Computed values

Formula & Symmetry & System & Theory & Remark & Result \\
\hline
ordered MgSe$_{0.25}$Te$_{0.75}$(11$\bar{2}$0) surface & R3m, rhombohedral & 11.2 Å film & r2SCAN meta-GGA & - & calculated E$_{g}$ (direct) 3.004 eV \\
Ba$_{2}$CaScTi$_{2}$O$_{9}$ & P$\bar{3}$m1, trigonal & - & HSE06 hybrid DFT & doubtful: the cell and its end members may not have kept one structure & E$_{mix}$ (ref. Ba$_{3}$ScTi$_{2}$O$_{9}$ and Ca$_{3}$ScTi$_{2}$O$_{9}$, both P$\bar{3}$m1) 13.17 meV per atom \\
CV2 & P-3m1 & Se substituting for C, 1 in 9 & r2SCAN+SOC & - & DOS within ~0.4 eV of E$_{F}$ 0.607 states/eV per atom \\
Ta$_{5}$VCN$_{5}$ & P3m1, trigonal & $\mathrm{Va_{Ta}}$ (q = 0) center (site 4 of 5), 48-atom cell & r2SCAN meta-GGA & - & DOS within ~0.4 eV of E$_{F}$ 0.243 states/eV per atom \\
W$_{2}$MoSe$_{2}$Te$_{4}$ & P$\bar{6}$m2, hexagonal & $\mathrm{Fe_{Mo}}$ center, 1 in 4 & HSE06 hybrid DFT & doubtful: it includes the strain energy of another functional's geometry & substitution energy E$_{sub}$ 2.66 eV \\
ordered W$_{0.5}$Mo$_{0.5}$S$_{2}$ & Pc, monoclinic & 2D form, 2 layers & HSEsol & - & electron band mass 0.36 m_e \\
Mg2Zn3S4Se & Cm & (010) surface, 7.8 Å film & HSE06 hybrid DFT & - & calculated E$_{g}$ (direct) 3.753 eV \\
Ca$_{5}$MnSe$_{6}$ & C2/m, monoclinic & - & DSH & - & calculated widest DOS gap near the Fermi level E$_{F}$ 3.316 eV; calculated gap between the highest occupied and lowest unoccupied levels 3.316 eV; largest on-site spin moment 4.800 μB \\
ordered Hf$_{0.5}$Zr$_{0.5}$SSe & P2/m, monoclinic & - & HSE06+D3(BJ) & - & calculated widest DOS gap near the Fermi level E$_{F}$ 1.202 eV; calculated gap between the highest occupied and lowest unoccupied levels 1.202 eV \\
Cu2NbVO6 & R3 & - & DFT (PBEsol) & doubtful & orientationally averaged effective hole mass (harmonic average) 2.700 m_e \\
PdAl$_{3}$(100) surface & Pnma, orthorhombic & 16.8 Å film & r2SCAN meta-GGA & - & DOS within ~0.2 eV of E$_{F}$ 0.303 states/eV per atom \\
BaCo$_{2}$P$_{2}$O$_{8}$ & R$\bar{3}$, rhombohedral & $\mathrm{v_{O}}$ (q = 0) center (4-fold site), 52-atom cell & r2SCAN+rVV10 & - & total spin moment per cell 24 μB; largest on-site spin moment 2.656 μB \\
ZrNiSi$_{2}$(001) surface & Cmcm, orthorhombic & 13.4 Å film & r2SCAN meta-GGA & - & work function φ 4.43 eV \\
Rb$_{2}$FeH$_{4}$ & I4/mmm, tetragonal & - & r2SCAN meta-GGA & - & volume per atom 21.0 Å³ per atom \\
VSnS$_{3}$Se & Ima2, orthorhombic & - & r2SCAN meta-GGA & - & volume per atom 22.3 Å³ per atom \\
ordered Mg$_{0.4}$Zn$_{0.6}$S$_{0.2}$Se$_{0.8}$(11$\bar{2}$0) surface & R3m, rhombohedral & 8.0 Å film & HISS & - & calculated electronic band gap 3.73 eV \\